H_i defect in amorphous In-Sn-Zn oxide, cation ratio In:Sn:Zn = 4:1:1, averaged across sites
functional: r²SCAN
remark: a learned potential made the glass; not checked against measurements; the RPA puts such levels lower in energy; some of its traps are shallow in r2SCAN, and may ionise in a larger cell
(+/-) defect level below the bottom of the conduction band: -1.20 eV
position of the +1/-1 charge-state transition below the conduction band bottom, once each charge state has taken any downhill hop: -1.22 eV

ruthenium (Ru) (P6$_{3}$/mmc, No. 194), B-C interstitial pair, 96-site supercell, B–C distance 4.28 Å, no shared host neighbors, B coordinated by 6 Ru and C by 6 Ru
functional: PBEsol on rescaled r²SCAN geometries
remark: not checked against measurements; may not be converged with the cell's size
pair binding energy (positive when binding is favorable): 0.038 eV

ordinary-density a-SiO$_{2}$ constructed with a bond-switching algorithm, one HCl molecule, saddle point at a single cell's diffusion bottleneck, whose center is 2.49 Å from the closest atom of the guest-free glass, closest contact d(H–O) = 2.55 Å
functional: r²SCAN+rVV10
remark: the glass is a bond-switching model; the gas only turns or shifts at the saddle; the top is approximate, as no saddle converged
harmonic wavenumber ν̃ of the highest-frequency guest mode in a rigid glass matrix: 2930 cm^-1
2nd highest harmonic vibrational wavenumber of the guest in the rigid glass: 370 cm^-1
harmonic vibrational frequency of the guest's 3rd highest mode with the glass atoms frozen: 260 cm^-1
4th largest harmonic wavenumber of the guest species with the host immobilized: 210 cm^-1
5th largest harmonic wavenumber of the guest species with the host immobilized: 120 cm^-1

Si$_{0.5}$Ge$_{0.5}$(100) with every dimer's Si capped by OH and its Ge by H, the OH groups on alternate sides of the row, band of the O-H stretch of weakly hydrogen-bonded OH bonded to Si (2 modes per cell) at the reacting site after the step O-H* + HfCl4 → O-HfCl3* + HCl, simulation cell of 1.2 nm²
functional: r²SCAN+rVV10
remark: one random arrangement of the alloy; the product may have lower forms
lowest harmonic frequency in the band: 3759 cm^-1
highest harmonic frequency in the band: 3764 cm^-1